## AgO5Se2 in No. 2, Cd on the Ag site, 1/4 substitution
HISS results
calculated ε(lowest unoccupied) − ε(highest occupied): 1.853 eV
net spin magnetic moment per cell: 1 μ_B
maximum local spin moment: 0.554 μ_B

## ordered Sn0.5Ge0.5Bi2Te4, Pb on the Bi site (site 2 of 2) in a sheet, 1/8 substitution
N12 results
workfunction: 4.8 eV

## MoN2Nb in No. 194
DFT (LDA) results
density of states within about 0.4 eV of the Fermi energy: 0.296 states/eV per atom

## AuNi2Zn in No. 59
hybrid DFT (HSE06) results
density of states within about 0.2 eV of the Fermi energy: 0.354 states/eV per atom